Bi1 Ga1 S5 Sr2 (Cmc2_1) was studied in r2SCAN+rVV10, where its field gradient Vzz (Bi) equals -19.6 ×10²¹ V/m², its field gradient's asymmetry (Bi) equals 0.19, its quadrupole coupling size (Bi) equals 200 MHz, its highest NQR line (Bi) equals 33.2 MHz, its field gradient Vzz (Ga) equals -4.27 ×10²¹ V/m² and its field gradient's asymmetry (Ga) equals 0.29.

Al2 Sc8 Sn1 (C2/m) was studied in r2SCAN, where its volume equals 22.2 Å³ per atom.